First-principles data

At the HSE level, Cu2ZnSiS2Te2 (C2) (biaxial ε∥ = -1.5%, (001) plane) shows a unit-cell edge length a of 12.30 Å, a cell parameter along the b axis of 5.543 Å, a c of 5.672 Å, a density of 5.117 g/cm3, a mean nearest-neighbour (NN) spacing of 2.314 Å and a smallest first-neighbour distance of silicon of 2.160 Å. At the GGA-PBEsol level, Y2ScGaN4 (R3m) shows a unit-cell edge length a of 3.289 Å, a c of 31.44 Å, a density of 5.896 g/cm3 and a mean nearest-neighbour (NN) spacing of 2.286 Å. According to r²SCAN, CdHg3TeSe3 (Cm) has a unit-cell edge length a of 8.872 Å, a cell parameter along the b axis of 8.868 Å, a c of 7.672 Å, a density of 7.266 g/cm3, a mean nearest-neighbour (NN) spacing of 2.686 Å and an angle β between the conventional lattice vectors a and c of 125.2 deg. At the r²SCAN level, Ni2CuAl3 (P2/m) shows a unit-cell edge length a of 4.087 Å, a cell parameter along the b axis of 2.893 Å, a c of 6.456 Å, a density of 5.999 g/cm3, a mean nearest-neighbour (NN) spacing of 2.480 Å and an average distance between Cu and its 14 nearest neighbours of 2.679 Å. According to r²SCAN, NbMo2CN2 (Amm2) has a unit-cell edge length a of 2.831 Å, a cell parameter along the b axis of 2.913 Å, a c of 15.13 Å, a density of 8.644 g/cm3 and a mean nearest-neighbour (NN) spacing of 2.192 Å. According to r²SCAN, Ag2Rh5 (I4/mmm) (uniaxial strain ε = +2% along [001]) has a unit-cell edge length a of 2.705 Å, a c of 28.33 Å, a density of 11.70 g/cm3, a mean nearest-neighbour (NN) spacing of 2.672 Å, a smallest first-neighbour distance of silver of 2.705 Å and a longest Ag bond length in the first coordination shell of 2.984 Å. At the HSE level, NaInTe2 (P-4m2) shows a unit-cell edge length a of 4.519 Å, a c of 7.501 Å, a density of 4.261 g/cm3 and a mean nearest-neighbour (NN) spacing of 2.876 Å. According to r²SCAN, HfCoZn (Cmcm) has a unit-cell edge length a of 3.984 Å, a cell parameter along the b axis of 8.872 Å, a c of 5.027 Å, a density of 11.32 g/cm3, a mean nearest-neighbour (NN) spacing of 2.550 Å and a smallest first-neighbour distance of zinc of 2.506 Å. According to r²SCAN, Hf2VMo2 (R-3m) has a unit-cell edge length a of 4.640 Å, a c of 13.96 Å, a density of 11.48 g/cm3, a mean nearest-neighbour (NN) spacing of 2.712 Å, a smallest first-neighbour distance of vanadium of 2.869 Å and a longest V bond length in the first coordination shell of 3.183 Å. At the HSE level, Li2YAlSe2S2 (C2) (remark: doubtful: two programs disagree under PBEsol) shows a unit-cell edge length a of 12.51 Å. According to r²SCAN, 2H-BaNiO3 (biaxial ε∥ = +2%, (0001) plane) has a unit-cell edge length a of 5.762 Å, a c of 4.755 Å, a density of 5.926 g/cm3, a mean nearest-neighbour (NN) spacing of 2.074 Å, a smallest first-neighbour distance of barium of 2.890 Å and a longest Ba bond length in the first coordination shell of 3.033 Å. When unstrained BaNiO3 (hexagonal, P63/mmc) is measured, a = 5.629, c = 4.811 Å. At the r²SCAN level, InO (I4/mmm) shows a unit-cell edge length a of 3.923 Å, a c of 9.514 Å, a density of 5.934 g/cm3 and a mean nearest-neighbour (NN) spacing of 2.199 Å.